DFT results

Within r²SCAN+rVV10, lanthanum scandate (P3m1) is found to have an orientationally averaged effective hole mass (harmonic average) of 1.991 m_e.
Sn3GeS8 (P2/m) (on the lattice of Sn3GeSe8) was studied in PBE+D3(BJ), where its orientationally averaged effective hole mass (harmonic average) equals 0.460 m_e.
Within r2SCAN, Zr4HfO10 (R-3m) is found to have an orientationally averaged effective hole mass (harmonic average) of 0.715 m_e.
Within r2SCAN, luzonite AlGa3As4 (P-43m) is found to have an orientationally averaged effective hole mass (harmonic average) of 0.158 m_e.
Within LDA, RbLaF4 (R-3m) (+1.6% biaxial strain in the (0001) plane, other dimensions held) (remark: doubtful) is found to have an orientationally averaged effective hole mass (harmonic average) of 4.052 m_e.
Within r2SCAN, thorium titanate (C2/c) (+1% uniaxial strain along [010]) (remark: doubtful) is found to have an orientationally averaged effective hole mass (harmonic average) of 2.363 m_e.
Within AM05, VCoSi (F-43m) is found to have an orientationally averaged effective hole mass (harmonic average) of 0.706 m_e.
Within PBE, LuIn2GaO6 (R3) is found to have an orientationally averaged effective hole mass (harmonic average) of 2.389 m_e.
Within PBEsol, In2GaAlO6 (Cm) is found to have an orientationally averaged effective hole mass (harmonic average) of 2.646 m_e.
Within PBE, Pb3ZrTi2O9 (P4mm) (+2% biaxial strain in the (001) plane) is found to have an orientationally averaged effective hole mass (harmonic average) of 0.542 m_e.
Within optB86b-vdW, LaYAl2O6 (I-42m) (-3% uniaxial strain along [001]) (remark: doubtful) is found to have an orientationally averaged effective hole mass (harmonic average) of 2.132 m_e.
lanthanum lutetium oxide (R-3c) was studied in PBE, where its orientationally averaged effective hole mass (harmonic average) equals 0.908 m_e.